Simulation summary

Compound, System, Theory, Remark, E_ads of the molecule (negative = bound) [eV]
bare (0001) face of ruthenium, "(3-aminopropyl)triethoxysilane adsorbed, 1.01 nm² supercell", optB88-vdW//r²SCAN+rVV10, not checked against measurements; crowded by its periodic images, -2.25